Crystal, Symmetry, System, Method, Remark, Result
gaseous Hf(CF3)(NMe2)2, -, name: bis(dimethylamido)(trifluoromethyl)hafnium, ωB97M-V//ωB97X-D3(BJ), not checked against measurements, electron affinity (adiabatic) 0.50 eV
amorphous In-Ga-Zn-O (In:Ga:Zn = 10:1:1), -, "O atom (neighbours In at 2.16 Å (which has 4 O), In at 2.31 Å (6 O), In at 2.33 Å (5 O), In at 2.59 Å (5 O), In at 2.62 Å (5 O); 2.99 Å from the defect) at an O vacancy (charge +1; the missing O was bonded to 3 In; nearest metals In at 2.2 Å, In at 2.3 Å, In at 2.8 Å, Zn at 3.6 Å and In at 3.7 Å)", LAK on r2SCAN geometries, not checked against measurements; a learned potential made the glass; it may ionize in a larger cell; this form is never the stable one in HSE06, isotropic hyperfine interaction constant of the ¹⁷O nucleus -82.0 MHz; principal value of A(¹⁷O) with the smallest magnitude -67.0 MHz; ¹⁷O hyperfine coupling Ayy (intermediate-magnitude principal value) -67.0 MHz; principal ¹⁷O hyperfine coupling constant of largest magnitude -111 MHz
amorphous In-Ga mixed oxide with a molar In-to-Ga ratio of 1:2, -, "In atom (with a share of the trapped electrons; neighbours O at 2.16, 2.20, 2.22 and 2.22 Å; nearest metal In at 2.87 Å; 2.96 Å from the defect) at an O vacancy holding one H (charge -1; as H on metal; the missing O was bonded to 1 In and 2 Ga; nearest metals Ga at 1.8 Å, In at 2.1 Å, Ga at 2.4 Å, In at 3.0 Å and Ga at 3.6 Å)", LAK on r2SCAN geometries, "such values missed their lab check, which had only other elements; a learned potential made the glass; it may ionize in a larger cell; metals trap two of the electrons, and in HSE06 such forms are almost never as stable as charge +1", ¹¹⁵In quadrupole coupling C_Q (eQV_zz/h) 216 MHz; asymmetry ηQ of the quadrupole coupling tensor 0.48
Co substituting for one Ru atom at a depth of 3.0 Å in Ru(10-10), -, -, BEEF-vdW on rescaled rev-vdW-DF2 geometries, "the same calculation in rev-vdW-DF2 missed its lab check on pure metals; its moment differs between functionals, so its structure may too; a lower magnetic state may have been missed; reference state: its moment differs between functionals, so its structure may too; reference state: a lower magnetic state may have been missed", E_segr from a like site at 4.6 Å depth to this site (negative if exothermic) 0.08 eV
HfO2, Pca2_1, "Sc replacing Hf next to Zr replacing Hf (ScHf–ZrHf), charge 0, spin 1/2, about C1 symmetry, nucleus: Hf with 7 O at 2.02 to 2.25 Å, 2.25 Å from the atom with the most spin", PBEsol on HSE06 geometries, the electron may be partly the host's own; the isotropic part lacks core polarization, isotropic component of the ¹⁷⁷Hf hyperfine tensor -11.7 MHz; dipolar ¹⁷⁷Hf hyperfine coupling constant T (A∥ = a_iso + 2T) -0.39 MHz
pristine Co(0001), -, "Ge atom (in GeH3; bonded to 3 H, and to 3 Co of the surface) of the adsorbed product of the step GeH4 → GeH3* + H*, coverage 1.19 per nm²", RPBE ΔSCF on r2SCAN+rVV10 geometries, "its lab check passed, but had no case like this; a 3p hole stands in for the 3d one; the product may have lower forms", "Ge 3d5/2 BE (vs. EF, one-point calibration to experiment) 29.26 eV"
Ir thermal ALD process Ir(CH2CHCH2)3/O2/NH3 on Ir(111), -, "doses: 10 Pa for 2 s then 100 Pa for 10 s then 100 Pa for 10 s, with 5 s purges", a mean-field microkinetic model on optB88-vdW//rev-vdW-DF2 (worse than guessing on published processes), "this model missed its lab check; the precursor already loosens a ligand as it lands; the model has no sink for the precursor's carbon, so any that stays limits growth; near this end, the cycles swing, perhaps falsely, and their mean is taken", "lowest deposition temperature within the ALD window, scanned from 50 to 400 °C 200 °C"
CoSi2, Fm-3m, "freestanding (110) thin film (t = 1.13 nm), 6 atomic layers, with 5 H atoms/nm² adsorbed in an ordered layer on the top face", RPBE on rescaled r2SCAN geometries, this method missed its lab check on elements' work functions, average work function of the top and bottom surfaces 4.74 eV
amorphous In-Ga-Zn-O (In:Ga:Zn = 3:2:1), -, "O atom (neighbours In at 2.02 Å (which has 4 O), In at 2.09 Å (5 O), In at 2.16 Å (5 O); 2.61 Å from the defect) at an O vacancy (charge 0; the missing O was bonded to 1 In, 1 Ga and 1 Zn; nearest metals Zn at 1.6 Å, Ga at 1.6 Å, In at 2.2 Å, Ga at 3.2 Å and Ga at 3.7 Å)", r2SCAN with half a core hole, such values missed their lab check; a learned potential made the glass, shift in the O K-edge absorption threshold with respect to the same atom without the defect -0.46 eV; shift in the center of gravity of the O K-edge absorption relative to the same atom without the defect -0.16 eV
α-cristobalite SiO2(101) with 4.9 single silanols per nm², -, "band of the skeletal bend at C bonded to O and Ru (mixed with the skeletal bend at Ru bonded to two C and three O; torsion of OH bonded to Si; the lower in wavenumber of 2 such; one mode per cell) at the reacting site after the step O-Ru(C5H5)(CO)2* + H2O → O-Ru(OH)(CO)2* + CpH (earlier: RuCpEt(CO)2 binds at O-H and loses Et as C2H6), 1.6 nm² cell", r2SCAN+rVV10, "the product may have lower forms; less sure, as it couples to atoms that were held", band composition (share of the assigned motion) 43 %
otherwise clean GaN(10-10), -, "reaction CH3* + H* → CH4(g) (recombinative desorption) at two bonded surface atoms (In-CH3 and N-H), 1.32 nm² cell", HSE06-D3(BJ)//r2SCAN+rVV10, not checked against measurements, E_rxn to fully separated products 2.02 eV; pre-desorption reaction energy (to adsorbed products) 1.69 eV; desorption energy of the gaseous product 0.33 eV
amorphous In-Ga mixed oxide with a molar In-to-Ga ratio of 2:1, -, "O atom (bonded to 3 In and 1 Ga; 2.97 Å from the defect) at interstitial H (charge +1; as a hydroxyl; nearest metals In at 2.5 Å, In at 2.7 Å, Ga at 2.7 Å, In at 2.7 Å and In at 2.9 Å)", HSE06 on r2SCAN geometries, such values missed their lab check; a learned potential made the glass, oxygen-17 quadrupolar coupling C_Q -2.28 MHz
alpha-GaN, -, "Mg replacing Ga next to Mn replacing Ga (MgGa–MnGa), charge -1, Cs symmetry, local vibrational mode: the 3rd highest of 4, in a phonon gap", DFT-r2SCAN, "its lab check passed, but had no case like this", harmonic vibrational frequency 363 cm^-1; harmonic mode frequency ω (defect Mg as ²⁶Mg instead of ²⁴Mg) 358 cm^-1
gaseous FeCpMe(CO)2, -, name: dicarbonyl(cyclopentadienyl)(methyl)iron, G0W0@ωB97X-D3(BJ)//ωB97X-D3(BJ), not checked against measurements, "IE of occupied level 7, numbered from the top with degenerate levels merged 12.9 eV; IE of occupied level 8, numbered from the top with degenerate levels merged 13.6 eV; IE of occupied level 9, numbered from the top with degenerate levels merged 14.1 eV; IE of occupied level 10, numbered from the top with degenerate levels merged 14.4 eV; IE of occupied level 11, numbered from the top with degenerate levels merged 14.7 eV; IE of occupied level 12, numbered from the top with degenerate levels merged 15.5 eV"
β-Si3N4(0001) slab with 6.0 NH2 and 6.0 NH surface sites per nm², -, "reaction Ta-N-H* + TaCl5 → Ta-N-TaCl4* + HCl (next cycle's ligand exchange; following N-H* + TaCl5 → N-TaCl4* + HCl and then N-TaCl4* + NH3 → N-TaCl3(NH2)* + HCl and then N-TaCl3(NH2)* + NH3 → N-TaCl2(NH2)2* + HCl and then N-TaCl2(NH2)2* + NH3 → N-TaCl(NH2)3* + HCl and then N-TaCl(NH2)3* + NH3 → N-Ta(NH2)4* + HCl; the grafted Ta is bonded to one NH of the surface), 1.50 nm² cell", HSE06-D3(BJ)//r2SCAN+rVV10 with a ωB97M-V cluster correction, not checked against measurements, "pre-reaction adsorption energy (negative = energetically favorable) -2.26 eV; ΔE_rxn (separated reactants → separated products) -1.27 eV; reaction energy ΔEr before product desorption, referenced to the separated reactants -1.67 eV; desorption energy of the gas-phase product 0.39 eV"
TaAl3, I4/mmm, "Ta_Al antisite paired with an Al interstitial, lowest such form found, D022 structure", r2SCAN + dilute-defect thermodynamics with r2SCAN vibrations, not checked against measurements, "log10 of the equilibrium defect concentration per lattice site at 400 °C in the stoichiometric crystal -37.6; log10 ceq (per lattice site) at 400 °C, Al-rich by 0.2 at.% -45.0; log10 ceq (per lattice site) at 400 °C, Ta-rich by 0.2 at.% -32.0"